First-principles data

the reaction Si2H6* → 2 SiH3* on Si-terminated tetragonal MoSi2(112) precovered with 1.8 C6H6 per nm² (1.65 nm² cell) was studied in rev-vdW-DF2, where its silicon–silicon distance in the transition structure (bond being broken) equals 2.57 Å, its magnitude of the imaginary vibrational wavenumber at the saddle point, slab kept rigid equals 242 1/cm, its net charge on the adsorbate at the saddle point (Bader partitioning) equals -0.20 e and its ΔZPE‡ (forward) equals -0.03 eV.